Q: What does r²SCAN on HSE06 geometries give for the Si-N pair (Si_Ga–N_i) in wurtzite gallium nitride (P6_3mc) (charge +1, spin 1/2, about Cs symmetry, nucleus: Ga with 4 N at 1.96 Å, 2.9 Å from the atom with the most spin) (remark: the isotropic part lacks core polarization; in a test radical the isotropic part was over 25% off the all-electron value)?
A: The Fermi contact term for ⁶⁹Ga is -9.38 MHz and the axial hyperfine coupling constant b of ⁶⁹Ga (with A∥ = a + 2b) is 0.72 MHz.